Crystal & System & Method & Remark & Result \\
\hline
otherwise clean InP(111)A (2×2) & reaction AsH3(g) + Cl* → AsH2* + HCl(g) (exchange with a surface group; the molecule's H atom bonds to the surface group's Cl atom, and the rest of the molecule stays on the surface) at a surface In atom, a neighbouring P bears H, 1.80 nm² cell & r²SCAN+rVV10 & the saddle may be that of another motion & transition-state interatomic distance of the H–Cl bond made in the reaction 1.30 Å; transition-state interatomic distance of the As–H bond broken in the reaction 2.64 Å; transition-state interatomic distance of the In–Cl bond broken in the reaction 2.94 Å; lower bound on the magnitude of the imaginary frequency at the transition state 62 cm⁻¹ \\
α-cristobalite SiO2(101) with 4.9 single silanols per nm² & reaction O-GaCl2* + H2O → O-GaCl(OH)* + HCl (co-reactant's ligand exchange; following O-H* + GaCl3 → O-GaCl2* + HCl; the grafted Ga is bonded to one O and one OH of the surface), 1.63 nm² cell & r²SCAN+rVV10 & - & TS bond length of the new H-Cl bond 1.73 Å; TS bond length of the new Ga-O bond 1.92 Å; saddle-point distance R(O···H) of the bond broken in the reaction 1.07 Å; saddle-point distance R(Ga···Cl) of the bond broken in the reaction 3.08 Å \\
hydroxylated rutile SnO$_{2}$(110) with 4.7 terminal OH and 4.7 bridging OH per nm² & reaction O-GaCl2* + H2O → O-GaCl(OH)* + HCl (co-reactant's ligand exchange; following O-H* + GaCl3 → O-GaCl2* + HCl; the grafted Ga is bonded to one O and one OH of the surface), 1.29 nm² cell & r²SCAN+rVV10 & sensitive to the slab's thickness & transition-state interatomic distance of the H–Cl bond made in the reaction 1.54 Å; transition-state interatomic distance of the Ga–O bond made in the reaction 1.84 Å; transition-state interatomic distance of the O–H bond broken in the reaction 1.23 Å; transition-state interatomic distance of the Ga–Cl bond broken in the reaction 3.51 Å; lower bound on the magnitude of the imaginary frequency at the transition state 264 cm⁻¹ \\
amorphous InGaZnO4 with 6.9 OH per nm² & reaction O-H* + O-TaCl4* → (O)2TaCl3* + HCl (later ligand exchange; following O-H* + TaCl5 → O-TaCl4* + HCl; the grafted Ta is bonded to one O and one OH of the surface), 1.16 nm² cell & r²SCAN+rVV10 & one patch of a glass that a learned potential made & TS bond length of the new H-Cl bond 1.41 Å; saddle-point distance R(O···H) of the bond broken in the reaction 1.42 Å; saddle-point distance R(Ta···Cl) of the bond broken in the reaction 3.08 Å; transition-state ν$_{imag}$ (lower bound) 271 cm⁻¹ \\